Q: What does TASK on r2SCAN geometries give for Ta-doped α-Ga2O3 (space group R-3c), 1.56% Ta on the Ga sublattice, 6.5×10²⁰ cm⁻³ (periodic array of neutral dopants, at the undoped r2SCAN lattice, site symmetry 1, no spin-orbit coupling) (remark: not checked against measurements; another form is close in energy, and other methods may prefer it; dopant states pin the Fermi level, so the carrier count is an estimate)?
A: The mean energy of the lowest minority-spin Ta d level in the conduction band above the valence band edge is 6.21 eV, the lower edge of the lowest minority-spin Ta d band in the conduction band relative to the VBM is 6.02 eV, the E_top(lowest minority-spin Ta d, CB) − E_VBM is 6.34 eV, the occupancy of the lowest Ta d level in the conduction band, minority spin is 0.0 % and the tantalum share of the lowest minority-spin Ta d band in the conduction band is 69 %.